According to MACE-MPA-0+D3(BJ) (machine-learned potential), RbNa2SbO4 (I-42m) has a Voigt–Reuss–Hill shear modulus of 19.47 GPa, a Young's modulus (Voigt–Reuss–Hill average) of 50.88 GPa, a c11 of 90.45 GPa, a c12 of 30.58 GPa, a c13 of 31.05 GPa and a c33 of 47.81 GPa.
According to PET-OMat-S (machine-learned potential), Pd4Si (Cmmm) has a Voigt–Reuss–Hill shear modulus of 46.31 GPa, a Young's modulus (Voigt–Reuss–Hill average) of 126.1 GPa, a Poisson's ratio (Hill) of 0.362, a speed of sound (longitudinal, polycrystalline) of 4.698 km s⁻¹, an aggregate shear-wave velocity V_S of 2.186 km s⁻¹ and a Debye temperature (elastic) of 293.6 K. In the lab, Pd4Si (amorphous) shows a shear modulus of 35.5 GPa (293 K), a Young's modulus of 88 GPa and a Poisson's ratio of 0.416 (293 K).
At the PET-OMat-S (machine-learned potential) level, Ga5PAs2Sb2 (Imm2) shows a Voigt–Reuss–Hill shear modulus of 35.71 GPa, a Young's modulus (Voigt–Reuss–Hill average) of 87.84 GPa, a Poisson's ratio (Hill) of 0.230, an empirical-model Hv of 5.393 GPa, a speed of sound (longitudinal, polycrystalline) of 4.498 km s⁻¹ and an aggregate shear-wave velocity V_S of 2.664 km s⁻¹.
At the PET-OMAD-S (machine-learned potential) level, TiGaN2 (P4/mmm) shows a Voigt–Reuss–Hill shear modulus of 157.3 GPa, a Young's modulus (Voigt–Reuss–Hill average) of 393.5 GPa, a maximum phonon frequency at Γ (simulation cell) of 627.1 cm^-1, a Poisson's ratio (Hill) of 0.251, a speed of sound (longitudinal, polycrystalline) of 8.602 km s⁻¹ and an aggregate shear-wave velocity V_S of 4.962 km s⁻¹.
According to PET-OMat-S (machine-learned potential), HfAuGa (F-43m) has a Voigt–Reuss–Hill shear modulus of 49.35 GPa, a Young's modulus (Voigt–Reuss–Hill average) of 130.6 GPa, a c11 of 169.9 GPa, a c12 of 100.3 GPa, a c44 of 62.36 GPa and a Poisson's ratio (Hill) of 0.324.
According to PET-OMat-S (machine-learned potential), Co3IrGeSi3 (R3) has a Voigt–Reuss–Hill shear modulus of 83.88 GPa, a Young's modulus (Voigt–Reuss–Hill average) of 220.9 GPa, a c11 of 309.4 GPa, a c12 of 146.7 GPa, a c13 of 137.0 GPa and a c33 of 352.4 GPa.
At the PET-OMat-S (machine-learned potential) level, LaPtCu4 (F-43m) shows a Voigt–Reuss–Hill shear modulus of 28.63 GPa, a Young's modulus (Voigt–Reuss–Hill average) of 79.15 GPa, a c11 of 146.7 GPa, a c12 of 94.79 GPa, a c44 of 30.58 GPa and a Poisson's ratio (Hill) of 0.382.
At the PET-MAD-S 1.6 (machine-learned potential) level, CuScTe2 (I-42d) shows a Voigt–Reuss–Hill shear modulus of 7.22 GPa, a Young's modulus (Voigt–Reuss–Hill average) of 20.63 GPa, a c11 of 56.15 GPa, a c12 of 43.32 GPa, a c13 of 45.22 GPa and a c33 of 50.99 GPa.
At the PET-OMat-S (machine-learned potential) level, In3GaAs3Sb (R3m) shows a Voigt–Reuss–Hill shear modulus of 25.92 GPa, a Young's modulus (Voigt–Reuss–Hill average) of 65.74 GPa, a c11 of 87.57 GPa, a c12 of 30.65 GPa, a c13 of 24.01 GPa and a c33 of 93.22 GPa.
At the PET-MAD-S 1.6 (machine-learned potential) level, BaMgAsH (P4/nmm) shows a Voigt–Reuss–Hill shear modulus of 28.47 GPa, a Young's modulus (Voigt–Reuss–Hill average) of 68.42 GPa, a c11 of 95.41 GPa, a c12 of 8.14 GPa, a c13 of 22.76 GPa and a c33 of 52.63 GPa.
According to PET-OMat-S (machine-learned potential), InGaAl4P2Bi4 (Cm) has a Voigt–Reuss–Hill shear modulus of 25.87 GPa, a Young's modulus (Voigt–Reuss–Hill average) of 65.28 GPa, a Poisson's ratio (Hill) of 0.262, a speed of sound (longitudinal, polycrystalline) of 3.800 km s⁻¹, an aggregate shear-wave velocity V_S of 2.159 km s⁻¹ and a Debye temperature (elastic) of 230.8 K.
At the GGA-PBEsol level, HgCdZn2Se4 (Pmm2) shows a Voigt–Reuss–Hill shear modulus of 20.16 GPa, a Young's modulus (Voigt–Reuss–Hill average) of 54.17 GPa, a Poisson's ratio (Hill) of 0.344, a speed of sound (longitudinal, polycrystalline) of 3.684 km s⁻¹ and an aggregate shear-wave velocity V_S of 1.797 km s⁻¹.
According to SevenNet-l3i5 (machine-learned potential), Pd6GeSi2 (P-6) has a Voigt–Reuss–Hill shear modulus of 38.88 GPa, a Young's modulus (Voigt–Reuss–Hill average) of 108.3 GPa, a c11 of 219.0 GPa, a c12 of 148.3 GPa, a c13 of 151.2 GPa and a c33 of 183.0 GPa.
At the PET-OMat-S (machine-learned potential) level, Ca2Pd2CoNiP4 (C222) shows a Voigt–Reuss–Hill shear modulus of 54.39 GPa, a Young's modulus (Voigt–Reuss–Hill average) of 140.4 GPa, a maximum phonon frequency at Γ (simulation cell) of 384.9 cm^-1, a CaPdNiP2–CaPdCoP2 mixing energy (I-4m2 endmembers as reference) of -0.943 meV atom⁻¹, a Poisson's ratio (Hill) of 0.291 and a speed of sound (longitudinal, polycrystalline) of 5.704 km s⁻¹.
At the PET-OMat-S (machine-learned potential) level, Cs2AuH5 (I4mm) shows a Voigt–Reuss–Hill shear modulus of 4.48 GPa, a Young's modulus (Voigt–Reuss–Hill average) of 11.75 GPa, a c11 of 14.63 GPa, a c12 of 7.30 GPa, a c13 of 7.85 GPa and a c33 of 17.83 GPa.
According to SevenNet-l3i5 (machine-learned potential), RuPt4 (I4/m) has a Voigt–Reuss–Hill shear modulus of 71.03 GPa, a Young's modulus (Voigt–Reuss–Hill average) of 195.3 GPa, a c11 of 340.4 GPa, a c12 of 204.7 GPa, a c13 of 228.8 GPa and a c33 of 331.0 GPa.
At the PET-OMat-S (machine-learned potential) level, Ag2HgSiSeTe3 (Cm) shows a Voigt–Reuss–Hill shear modulus of 7.58 GPa, a Young's modulus (Voigt–Reuss–Hill average) of 20.89 GPa, a Poisson's ratio (Hill) of 0.378, a speed of sound (longitudinal, polycrystalline) of 2.524 km s⁻¹, an aggregate shear-wave velocity V_S of 1.117 km s⁻¹ and a Debye temperature (elastic) of 119.5 K.
At the PET-OMAD-S+D3(BJ) (machine-learned potential) level, SnGe5N8 (Pm) shows a Voigt–Reuss–Hill shear modulus of 62.14 GPa, a Young's modulus (Voigt–Reuss–Hill average) of 161.4 GPa, a maximum phonon frequency at Γ (simulation cell) of 904.2 cm^-1, a Poisson's ratio (Hill) of 0.298, an empirical-model Hv of 9.383 GPa and a speed of sound (longitudinal, polycrystalline) of 6.257 km s⁻¹.
At the MACE-MPA-0 (machine-learned potential) level, VNb2C2 (R-3m) shows a Voigt–Reuss–Hill shear modulus of 117.9 GPa, a Young's modulus (Voigt–Reuss–Hill average) of 310.3 GPa, a c11 of 492.4 GPa, a c12 of 196.5 GPa, a c13 of 168.6 GPa and a c33 of 477.6 GPa.
According to PET-OMat-S (machine-learned potential), SbCrF6 (R-3) (remark: doubtful: it relaxed to a cell whose proportions differ from the given one's by over 8%) has a Voigt–Reuss–Hill shear modulus of 18.76 GPa, a Young's modulus (Voigt–Reuss–Hill average) of 38.91 GPa, a c11 of 39.87 GPa, a c12 of -14.32 GPa, a c13 of 10.59 GPa and a c33 of 44.77 GPa.
According to GGA-PBEsol, Ba2SrMg2Sb4 (C2/m) has a Voigt–Reuss–Hill shear modulus of 20.20 GPa, a Young's modulus (Voigt–Reuss–Hill average) of 50.66 GPa, a Poisson's ratio (Hill) of 0.254, a speed of sound (longitudinal, polycrystalline) of 3.483 km s⁻¹, an aggregate shear-wave velocity V_S of 2.000 km s⁻¹ and a Debye temperature (elastic) of 206.6 K.
According to PET-OMAD-S (machine-learned potential), SnSSe (I212121) has a Voigt–Reuss–Hill shear modulus of 9.92 GPa, a Young's modulus (Voigt–Reuss–Hill average) of 24.56 GPa, a Poisson's ratio (Hill) of 0.239, a speed of sound (longitudinal, polycrystalline) of 2.557 km s⁻¹, an aggregate shear-wave velocity V_S of 1.498 km s⁻¹ and a Debye temperature (elastic) of 161.3 K.
At the MACE-MPA-0+D3(BJ) (machine-learned potential) level, AlGaSi2O6 (P31m) shows a Voigt–Reuss–Hill shear modulus of 74.34 GPa, a Young's modulus (Voigt–Reuss–Hill average) of 192.0 GPa, a maximum phonon frequency at Γ (simulation cell) of 781.2 cm^-1, a GaSiO3–AlSiO3 mixing energy (P-31m endmembers as reference) of -24.36 meV atom⁻¹, a Poisson's ratio (Hill) of 0.291 and a speed of sound (longitudinal, polycrystalline) of 8.351 km s⁻¹.
According to SevenNet-0 (machine-learned potential), CsLiPdF6 (P312) has a Voigt–Reuss–Hill shear modulus of 9.78 GPa, a Young's modulus (Voigt–Reuss–Hill average) of 25.81 GPa, a c11 of 38.72 GPa, a c12 of 19.75 GPa, a c13 of 15.56 GPa and a c33 of 36.54 GPa.
According to rVV10, Hf2ZrTiS4Se4 (C2/m) has a Voigt–Reuss–Hill shear modulus of 23.85 GPa, a Young's modulus (Voigt–Reuss–Hill average) of 59.09 GPa, a maximum phonon frequency at Γ (simulation cell) of 303.2 cm^-1 and a Poisson's ratio (Hill) of 0.239.
According to PET-OMat-S (machine-learned potential), Cd3Zn2S3Se2 (R3m) has a Voigt–Reuss–Hill shear modulus of 20.82 GPa, a Young's modulus (Voigt–Reuss–Hill average) of 55.30 GPa, a c11 of 85.96 GPa, a c12 of 38.93 GPa, a c13 of 34.05 GPa and a c33 of 96.58 GPa.
At the PET-OMAD-S (machine-learned potential) level, Mg3Sn3S2Se4 (P-3m1) shows a Voigt–Reuss–Hill shear modulus of 31.65 GPa, a Young's modulus (Voigt–Reuss–Hill average) of 80.68 GPa, a c11 of 87.82 GPa, a c12 of 35.58 GPa, a c13 of 46.99 GPa and a c33 of 109.4 GPa.
At the GGA-PBEsol level, In2Ga4PSb5 (P3m1) shows a Voigt–Reuss–Hill shear modulus of 27.92 GPa, a Young's modulus (Voigt–Reuss–Hill average) of 70.87 GPa, a c11 of 92.05 GPa, a c12 of 34.45 GPa, a c13 of 24.54 GPa and a c33 of 109.5 GPa.
According to SevenNet-l3i5+D3(BJ) (machine-learned potential), Zn2HfTiO6 (R3) has a Voigt–Reuss–Hill shear modulus of 69.98 GPa, a Young's modulus (Voigt–Reuss–Hill average) of 186.8 GPa, a c11 of 306.9 GPa, a c12 of 160.8 GPa, a c13 of 133.2 GPa and a c33 of 247.4 GPa.
At the GGA-PBEsol level, Hg3SSeTe (Cm) shows a Voigt–Reuss–Hill shear modulus of 14.36 GPa, a Young's modulus (Voigt–Reuss–Hill average) of 39.33 GPa, a Poisson's ratio (Hill) of 0.369, a speed of sound (longitudinal, polycrystalline) of 2.957 km s⁻¹, an aggregate shear-wave velocity V_S of 1.346 km s⁻¹ and a Debye temperature (elastic) of 146.5 K.
At the GGA-PBEsol level, MgHgIn2F10 (P-1) shows a Voigt–Reuss–Hill shear modulus of 17.30 GPa, a Young's modulus (Voigt–Reuss–Hill average) of 44.32 GPa, a Poisson's ratio (Hill) of 0.281, a speed of sound (longitudinal, polycrystalline) of 3.285 km s⁻¹ and an aggregate shear-wave velocity V_S of 1.813 km s⁻¹.
At the MACE-MPA-0 (machine-learned potential) level, Mg10GdY (C2/m) shows a Voigt–Reuss–Hill shear modulus of 19.14 GPa, a Young's modulus (Voigt–Reuss–Hill average) of 49.39 GPa, a maximum phonon frequency at Γ (simulation cell) of 218.0 cm^-1, a Mg5Y–Mg5Gd mixing energy (Cmmm endmembers as reference) of -0.290 meV atom⁻¹, a Poisson's ratio (Hill) of 0.290 and a speed of sound (longitudinal, polycrystalline) of 4.869 km s⁻¹.